Simulation summary

Task: estimate the PBE+D3(BJ) result for trigonal zinc silicon nitride in P3m1.
Answer: volume 11 Å³/atom